the gas-phase ligand exchange Rh(CH2CHCH2)3 + AlI3 → Rh(CH2CHCH2)2I + Al(CH2CHCH2)I2 by ωB97X-D3(BJ) -> Rh-I distance (new bond in the first product) 2.64 Å, Rh-I Mayer bond order (new bond in the first product) 0.83, Hirshfeld charge on the Rh in the first product 0.30 e, Al-C distance (new bond in the second product) 1.95 Å, Al-C Mayer bond order (new bond in the second product) 1.57, Hirshfeld charge on the Al in the second product 0.38 e